{"formula": "heavily carbon-doped AlN (P63mc, 2.78% of the aluminum replaced, 1.3×10²¹ dopant atoms/cm³)", "case": "supercell with periodic neutral dopants, lattice constants from r2SCAN for the undoped host, m site, no spin-orbit", "xc": "LAK on r2SCAN geometries", "remark": "not checked against measurements", "calculated C p in-gap level position (minority spin, mean) relative to the valence band maximum [eV]": 5.16, "calculated E − EV at the bottom of the minority-spin C p gap level [eV]": 5.01, "calculated upper edge of the minority-spin C p in-gap level relative to the VBM [eV]": 5.23, "occupation of the C p level in the gap, minority spin [%]": 0.0, "C site projection of the spin-minority C p-derived gap state [%]": 47}